We ran MACE-MPA-0 (machine-learned potential) on TaMoGe2Si2 [I41md] and found that its Voigt–Reuss–Hill shear modulus is 128.1 GPa, its aggregate Young's modulus Y (VRH) is 310.6 GPa, its maximum phonon frequency at Γ (simulation cell) is 297.3 cm-1 and its mixing energy relative to TaGeSi and MoGeSi in the I4mm structure is 11.90 meV per atom.